Computed values

[r2SCAN] Ba₃Al₂P₄ in Pnma, neutral missing Al atom, Al-rich: ΔE_f = 4.02 eV
[HSE06+D3] Sr₂Bi₂S₅ in Pnma, neutral missing S atom, S-rich: ΔE_f = 2.15 eV
[r2SCAN] BiCu₂O₄ in I4₁/a, neutral missing O atom, O-rich: ΔE_f = 1.91 eV
[r2SCAN] BaGeSi₃O₉ in Ama2, neutral missing O atom, O-rich: ΔE_f = 3.69 eV